According to optB88-vdW//rev-vdW-DF2, Mo(cyclo[CCHCHCHCHCH])(C6H6) adsorbed on Mo/N-terminated β-Mo2N(001) (remark: the same calculation in rev-vdW-DF2 missed its lab check) has a formation energy w.r.t. Mo(s) + CH$_{4}$(g) + H$_{2}$(g) of 10.02 eV. According to DFT-HSE06, the Zn$_{\mathrm{Si}}$-H$_{\mathrm{i}}$ associate in Si-I (charge 0, spin 1/2, about C1 symmetry, nucleus: Zn with 1 H at 1.75 Å and 3 Si at 2.33 to 2.39 Å, part of the defect, 2.39 Å from the atom with the most spin) (remark: probably depends on the cell's size; the isotropic part lacks core polarization) has an a$_{iso}$(⁶⁷Zn) of -25.5 MHz and a ⁶⁷Zn anisotropic hyperfine constant b (A∥ = a + 2b) of 11.1 MHz. According to PBEsol on r²SCAN geometries, K_i in a-SiCN:H ([H] = 21 at.%) (charge +1, Fermi level at mid-gap, mean over cells' lowest sites) (remark: not checked against measurements; the glass is a bond-switching model; the guest binds to a flaw of the glass in some cells; the glass settled further in some cells) has a heat of solution relative to bulk K of -1.00 eV and a solution energy relative to a free K atom of -1.93 eV. At the DD-PBE0 on HSE06 geometries level, Mn on Ga's site in InGaZnO4 (P2/m) (Ga and Zn ordered in rows, charge +1, spin 3/2, about Cs symmetry, nucleus: In with 6 O at 2.15 to 2.33 Å, 3.65 Å from the atom with the most spin) shows an indium-115 quadrupole coupling constant eQV_zz/h of 243 MHz and a net spin within the atom's Voronoi cell of 0.003 electrons. According to DFT-r2SCAN, an In atom (bonded to 6 O; 2.84 Å from the defect) at interstitial H (charge +1; as a hydroxyl; nearest metals In at 2.6 Å, Ga at 2.6 Å, In at 2.7 Å, Ga at 2.8 Å and In at 2.8 Å) in non-crystalline In–Ga–Zn oxide with [In]:[Ga]:[Zn] = 2:1:1 (remark: such values missed their lab check, which had only other elements; a learned potential made the glass) has a ¹¹⁵In C_Q of 158 MHz and an asymmetry η$_{Q}$ of the quadrupole coupling tensor of 0.66. According to PBEsol ΔSCF on r²SCAN+rVV10 geometries, a C atom (in CH3; bonded to 3 H, and to Si of the surface) of reacted AlMe3 (split into C2H6Al (on O) and CH3 (on Si)) on dehydrated a-SiO$_{2}$ surface carrying free OH groups (1.4 per nm²) alongside strained, exposed Si atoms (coverage 0.69 per nm²) (remark: not checked against measurements; one small patch, and a learned potential made the glass; the surface is metastable, as it has a lower form; other products may be lower) has a C 1s XPS chemical shift vs. gas-phase Al(CH3)3 (its C bonded to 3 H and Al) of 0.92 eV. At the ωB97M-V//ωB97X-D3(BJ) level, the gas-phase ion-pair formation e⁻ + ZnEt(OEt) → ZnEt⁺ + OEt⁻ + e⁻ (remark: not checked against measurements) shows a thermodynamic threshold energy at 0 K of 9.05 eV. According to ωB97M-V//r²SCAN+rVV10, the reaction Hf(acac)3* + F* + Hacac(g) → Hf(acac)4* + HF(g) at a top Hf atom (originally bonded to 6 F) on HfF$_{4}$ (amorphous) (1.39 nm² cell) (remark: not checked against measurements; a state may be metastable; crowded by its periodic images; includes a rearrangement of the surface; one site of one small amorphous model) has an energy change on ligand uptake of 0.79 eV. At the optB88-vdW//rev-vdW-DF2 level, the IrCl(CO)$_{3}$ + AlH$_{2}$ → Ir(CO)$_{3}$ + AlH$_{2}$Cl reaction with all species adsorbed on Al/Ir-terminated IrAl(110) (remark: this method puts whole depositions too far uphill; a bond is so stretched that an adsorbate may be little more than its pieces) shows a reaction energy with each species adsorbed separately of -1.40 eV. At the RPBE on r²SCAN geometries level, Ti in solid solution in Ru (P6$_{3}$/mmc) (remark: the same calculation in r2SCAN missed its lab check on differences between solutes) shows a Q$_{vac}$ (equilibrium, from the most stable site) of 4.66 eV. At the PBEsol on rescaled r²SCAN geometries level, a free-standing 1.1 nm thick (111) film of TiN (Fm-3m) (9 atomic layers, both faces Ti-terminated) shows a largest local magnetic moment on any atom of 0.40 μB, a lowest site magnetic moment (largest moment taken as positive) of -0.06 μB and a Σμ_i over all atoms in the 9-atom cell of 0.72 μB. At the HISS level, interstitial H in the near-interface region of a pseudomorphic Al$_{0.25}$Ga$_{0.75}$N/GaN(0001) heterostructure (2.5 Å into the Al0.25Ga0.75N from interface 1, the Ga face, (0001), of GaN against Al0.25Ga0.75N, bonded to 1 Ga + 1 N at charge +1, bonded to 1 Al + 2 Ga at charge -1) (remark: one site in one model; its depth differs with its charge; the same calculation in HSE06 missed its lab check) shows an effective correlation energy U_eff at charge state 0 of -1.85 eV. According to DFT-PBEsol, the rock-salt TiN(001) / Al-terminated θ-CuAl2(110) junction (listed from the bottom up, matched at 12:5 surface cells, strained by up to 2.2%, each crystal's close-packed rows turned from the last one's by 16°) (remark: the same calculation in r2SCAN missed its lab check; an idealized interface; a lower structure may exist) has a W$_{ad}$ (CuAl$_{2}$ on TiN) of 1.29 J m-2. According to optB88-vdW//rev-vdW-DF2, adsorbed CH$_{3}$C(CH$_{2}$)OH on Ir(211) (remark: the same calculation in rev-vdW-DF2 missed its lab check) has an adsorbate binding energy (negative = attractive) of -2.07 eV and a formation energy relative to CH$_{4}$(g), H$_{2}$O(g) and H$_{2}$(g) of 1.24 eV. According to HSE06 at r²SCAN's lattice, the Ca$_{\mathrm{Hf}}$-Si$_{\mathrm{Hf}}$ associate in monoclinic HfO$_{2}$ (charge -2, C1 symmetry) (remark: the structure may be metastable in r2SCAN) has an average Si–O bond length over 3 bonds to the defect Si of 1.649 Å. At the DFT-PBEsol level, a 2-atom Ti cluster on bare WC(0001), ending in W (lowest form found, unreacted with the surface) (remark: the same calculation in r2SCAN+rVV10 missed its lab check) shows an energy per atom to break the cluster up completely into isolated adatoms on the surface of 0.10 eV, a detachment energy of one atom to an isolated adatom of 0.20 eV, a formation energy per atom with respect to bulk metal of 0.55 eV and a per-atom atomisation energy of the adsorbed cluster into gas-phase atoms, leaving the clean slab of 5.27 eV.